Simulation summary

Calculations on interstitial H near the interface of amorphous Al2O3 on β-Ga2O3(-201) (amorphous Al2O3 layer, 1.1 Å away from interface 2, bonded to 1 oxygen when the charge is +1 and to 1 gallium when it is -1) with HSE06 hybrid DFT (remark: one site in one model; a metastable level; the H stays a proton, with its electrons on the stack's own atoms; this method missed its lab check) yield a (0/-1) CTL referenced to the VBM of β-Ga2O3 of 2.60 eV, a transition level below conduction band of β-Ga2O3 (0/-1) of 1.59 eV, an ε(0/-1) − E_VBM, a-Al2O3 of 1.89 eV and a (0/-1) charge transition level below the CBM of amorphous Al2O3 of 3.55 eV.